Sc$_{5}$Tl$_{2}$O$_{2}$ [P4/mmm, No. 123], (211) surface by r²SCAN → E$_{surf}$ 1.14 J/m^2
TaW [Cmmm, No. 65], (151) surface by r²SCAN → E$_{surf}$ 3.37 J/m^2
Cu$_{7}$Be$_{6}$ [P4/m, No. 83], (320) surface by r²SCAN → E$_{surf}$ 2.04 J/m^2
YAlGe [P63/mmc], (10-13) surface by r²SCAN → E$_{surf}$ 0.91 J/m^2
TiSnO$_{3}$ [I4/m, No. 87], (100) surface by r²SCAN → E$_{surf}$ 0.29 J/m^2
V2O5 [P4/nmm], (001) surface by r²SCAN → E$_{surf}$ 0.08 J/m^2
Hg$_{3}$V$_{2}$O$_{6}$ [P$\bar{1}$, No. 2], (01$\bar{2}$) surface by r²SCAN (remark: perhaps lowered by a distortion) → E$_{surf}$ 0.28 J/m^2
orthorhombic ZnGeN2 [Pna21], (010) surface by r²SCAN → E$_{surf}$ 1.87 J/m^2
NaZnSb [P4/nmm, No. 129], (103) surface by r²SCAN → E$_{surf}$ 0.36 J/m^2
MgSi2P2Cl2 [R3m], (11-20) surface by r2SCAN+rVV10 → E$_{surf}$ 1.10 J/m^2
Mg(OH)Br [P6$_{3}$mc, No. 186], (21$\bar{3}$0) surface by r2SCAN+rVV10 → E$_{surf}$ 0.33 J/m^2
LiY2Mg2AlB12 [Pmc21], (123) surface by r²SCAN → E$_{surf}$ 1.96 J/m^2
PbBi2S4 [Pnma], (100) surface by r²SCAN → E$_{surf}$ 0.22 J/m^2
ZnAl$_{2}$SiN$_{4}$ [I$\bar{4}$2m, No. 121], (101) surface by r²SCAN → E$_{surf}$ 2.97 J/m^2
CaLa$_{3}$In$_{2}$ [P4/mmm, No. 123], (001) surface by GGA-PBEsol → E$_{surf}$ 0.90 J/m^2
IrAlSi [Aea2, No. 41], (100) surface by r²SCAN → E$_{surf}$ 2.41 J/m^2
Ca$_{4}$LuO(BO$_{3}$)$_{3}$ [Cm, No. 8], (111) surface by r²SCAN (remark: may be polar) → E$_{surf}$ 1.03 J/m^2
MgIn$_{3}$ON$_{3}$ [Pmc2$_{1}$, No. 26], (100) surface by r2SCAN+rVV10 → E$_{surf}$ 1.28 J/m^2
Ba$_{2}$LaAs$_{2}$Cl [P$\bar{3}$m1, No. 164], (0001) surface by r²SCAN (remark: may be polar) → E$_{surf}$ 0.59 J/m^2
Pd2Be17 [P-6m2], (10-10) surface by r²SCAN → E$_{surf}$ 1.80 J/m^2
NiAs-type MnSe [P63/mmc], (20-21) surface by r²SCAN → E$_{surf}$ 0.60 J/m^2
Sc$_{2}$InS$_{4}$ [C2/m, No. 12], (40$\bar{1}$) surface by r²SCAN → E$_{surf}$ 0.44 J/m^2
C49 TiSi$_{2}$ [Cmcm, No. 63], (111) surface by r2SCAN+rVV10 → E$_{surf}$ 1.92 J/m^2
SnTe [P6$_{3}$mc, No. 186], (11$\bar{2}$3) surface by r2SCAN+rVV10 → E$_{surf}$ 0.40 J/m^2
Sc$_{2}$Si$_{2}$Se [P$\bar{6}$m2, No. 187], (11$\bar{2}$4) surface by r²SCAN → E$_{surf}$ 0.76 J/m^2
Ag$_{3}$Au$_{3}$Ge$_{10}$P$_{12}$ [R3m, No. 160], (10$\bar{1}$0) surface by r2SCAN+rVV10 (remark: may be polar) → E$_{surf}$ 1.02 J/m^2
TaMo3 [Immm], (103) surface by r²SCAN → E$_{surf}$ 3.33 J/m^2
Ba$_{2}$NiTeO$_{6}$ [Fm$\bar{3}$m, No. 225], (111) surface by r2SCAN+U (remark: may be polar) → E$_{surf}$ 1.58 J/m^2
Na$_{2}$Sr$_{2}$(SO$_{4}$)$_{3}$ [I2$_{1}$3, No. 199], (321) surface by r²SCAN (remark: perhaps lowered by a distortion) → E$_{surf}$ 0.52 J/m^2
GeOS [I2$_{1}$2$_{1}$2$_{1}$, No. 24], (112) surface by r²SCAN → E$_{surf}$ 0.72 J/m^2
BaO$_{3}$ [Aea2, No. 41], (010) surface by r²SCAN → E$_{surf}$ 0.41 J/m^2
YCo$_{2}$Si$_{2}$ [I4/mmm, No. 139], (001) surface, no spin by GGA-PBEsol → E$_{surf}$ 1.92 J/m^2